DFT (PBEsol) gives GaCa4Sb in P4/mmm an elastic stiffness constant C33 of 67.89 GPa, an elastic stiffness constant C44 of 16.65 GPa, a ν (Hill average) of 0.252, a polycrystalline longitudinal sound velocity of 4.414 km/s, a transverse sound velocity v_t of the polycrystalline aggregate of 2.544 km/s and a Θ_D (elastic) of 263.2 K.
DFT (PBEsol) predicts that In2Sc2N in R-3m has an elastic stiffness constant C33 of 218.9 GPa, an elastic stiffness constant C44 of 6.02 GPa, a direction-averaged Drude plasma frequency of 4.993 eV, a ħω_p,ab of 5.876 eV, a c-axis unscreened plasma energy of 2.400 eV and an orientation-averaged ρλ product of 12.29 10⁻¹⁶ Ω m².
DFT (PBEsol) gives SrBaKRbCl6 in R3 an elastic stiffness constant C33 of 20.56 GPa, an elastic stiffness constant C44 of 8.18 GPa, a ν (Hill average) of 0.352, a polycrystalline longitudinal sound velocity of 3.262 km/s, a transverse sound velocity v_t of the polycrystalline aggregate of 1.559 km/s and a Θ_D (elastic) of 159.7 K.
DFT (PBEsol) gives CoMnLaP2 in I-4m2 an elastic stiffness constant C33 of 127.9 GPa, an elastic stiffness constant C44 of 88.77 GPa, a ν (Hill average) of 0.245, a polycrystalline longitudinal sound velocity of 5.926 km/s, a transverse sound velocity v_t of the polycrystalline aggregate of 3.442 km/s and a Θ_D (elastic) of 456.6 K.
DFT (PBEsol) gives In3MgBa in I4mm an elastic stiffness constant C33 of 64.42 GPa, an elastic stiffness constant C44 of 22.68 GPa, a direction-averaged Drude plasma frequency of 4.269 eV, a ħω_p,ab of 4.798 eV, an orientation-averaged ρλ product of 20.59 10⁻¹⁶ Ω m² and a (ρλ)_ab of 16.95 10⁻¹⁶ Ω m².
DFT (PBEsol) predicts that TiMoRu6 in P4/mmm has an elastic stiffness constant C33 of 416.5 GPa, an elastic stiffness constant C44 of 179.7 GPa, a ν (Hill average) of 0.296, a polycrystalline longitudinal sound velocity of 6.551 km/s, a transverse sound velocity v_t of the polycrystalline aggregate of 3.528 km/s and a Θ_D (elastic) of 488.7 K.
DFT (PBEsol) gives VZrHfN3 in P3m1 (remark: not the ground state; doubtful) an elastic stiffness constant C33 of 449.6 GPa, an elastic stiffness constant C44 of 205.6 GPa, a direction-averaged Drude plasma frequency of 5.727 eV, a ħω_p,ab of 5.700 eV, a c-axis unscreened plasma energy of 5.780 eV and an orientation-averaged ρλ product of 8.424 10⁻¹⁶ Ω m².
DFT (PBEsol) gives Cu2InBSe4 in I-4 an elastic stiffness constant C33 of 108.5 GPa, an elastic stiffness constant C44 of 41.23 GPa, a ν (Hill average) of 0.322, a polycrystalline longitudinal sound velocity of 4.524 km/s, a transverse sound velocity v_t of the polycrystalline aggregate of 2.318 km/s and a Θ_D (elastic) of 284.2 K.